DFT results

Within HSE06, orthorhombic ordered Mg0.5Hg0.5S0.75Se0.25 [Cmm2, orthorhombic] (keeping the Mg2Cd2S3Se lattice) is found to have a computed E_gap of 1.88 eV. Within r2SCAN, tetragonal PdMnN2 [I-42d, tetragonal] (keeping the MnNiN2 lattice) is found to have a near-Fermi-level density of states (DOS, window half-width ≈ 0.2 eV) of 0.569 states/eV per atom.